PdCo2Ge2 (space group P4/mbm), (100) surface, 6.8 Å film; LDA; magnetic moment 0.23 μB per atom
(10-10)-oriented KFeMo2O8 surface (space group P-3m1, no. 164), 9.8-Å-thick slab; vdW-DF2; magnetic moment 0.25 μB per atom
Mn2Ni2PdCu (space group I4/mmm, no. 139); PBEsol; magnetic moment 1.45 μB per atom
(1 1 0)-oriented FeNi2 surface (space group I4/mmm, no. 139), 8.7-Å-thick slab; WC; magnetic moment 1.34 μB per atom
RhCo2NiAl4 (space group R-3m); HSE06; magnetic moment 0.28 μB per atom
Mn6Co5Ni (space group Immm), (001) surface, 12.0 Å film; BEEF-vdW; magnetic moment 2.28 μB per atom
Zn3CoTe4O12 (space group P-1, no. 2); PBEsol; magnetic moment 0.15 μB per atom
(0 1 0)-oriented TlFeBr3 surface (space group Pnma, no. 62), 5.7-Å-thick slab; PBEsol; magnetic moment 0.80 μB per atom
Ni2MnGa (space group I4/mmm), (100) surface, 7.5 Å film; PBEsol; magnetic moment 1.05 μB per atom
TbTlSe2 (space group R-3m, no. 166); HSE06; magnetic moment 1.50 μB per atom
(0 1 0)-oriented FeCoPt2 surface (space group Cm, no. 8), 6.7-Å-thick slab; PBEsol; magnetic moment 1.45 μB per atom
L10 NiFe (space group P4/mmm, no. 123); r2SCAN+rVV10; magnetic moment 1.74 μB per atom; vs experimental value: Fe0.5Ni0.5 (alloy, Fm-3m): saturation moment per atom 1.56 μB (single crystal, 300 K, disordered, volume magnetization)